Simulation summary

When VMn₂F₆ in P-31m (pair: Mn V) is calculated with PET-OMATPES, in a cluster expansion on structures that the potential relaxed and DFT didn't, the ordering energy by a learned potential's cluster expansion is -5 meV per atom.